Task: estimate the DFT-PBEsol result for Al3AsPSb (#156) (using the Ga3PAsSb cell parameters).
Answer: ⟨dNN⟩ 2.442 Å and average of the 4 shortest interatomic distances from the Al site 2.491 Å

Task: estimate the BLYP+D3 result for Ga3AlN4 (P3m1) (+0.5% biaxial strain in the (10-10) plane) (remark: doubtful: it includes the strain energy of another functional's geometry).
Answer: total energy per atom referenced to zero strain -2.935 meV atom⁻¹